First-principles data

Ga2AlBP4 (R3m, no. 160), using the Ga2AlBAs4 cell parameters | TASK | computed Eg^dir: 1.164 eV
PbSi4C (Imm2) | r²SCAN | lowest Γ-point phonon frequency excluding acoustic modes (imaginary reported as negative): 73.95 cm-1
YTiO (P4/nmm) | HSE (remark: without LO-TO splitting) | maximum zone-center phonon frequency (no LO-TO splitting): 352 cm-1
Cu2FeSiS4 (I-42m, no. 121) | LDA (remark: not the ground state) | net magnetization: 0.50 μB per atom
HfTiNbN3 (I4mm), at 4.5 GPa | HSE | computed E_gap: 0.00 eV
enargite-type Cu3PS4, +1.6% (001) biaxial strain, out-of-plane dimension fixed | HSE | computed E_gap: 2.24 eV
VHf2WC4 (Pmmm) | GGA-PBEsol | formation energy: -0.52 eV per atom
Rb2AuI (R-3m, no. 166) | GAM | lowest Γ-point phonon frequency excluding acoustic modes (imaginary reported as negative): 39.38 cm-1 | average high-frequency dielectric constant: 3.099 | long-wavelength refractive index n∞ averaged over polarisation directions: 1.760 | linear birefringence (e-ray index minus o-ray index): -0.011